Calculated properties

[r2SCAN+rVV10] Pt(111) + 0.9 F nm⁻² (terrace), etch step *Pt + *F → PtF(g) (the Pt is an adatom, and takes F from the terrace), 1.07 nm² supercell (remark: its electronic state is in doubt; the saddle may be that of another motion): interatomic Pt-F distance in the activated complex (bond made by the reaction) = 3.43 Å, lower bound on the barrier's imaginary frequency along the reaction coordinate at the transition state = 73 1/cm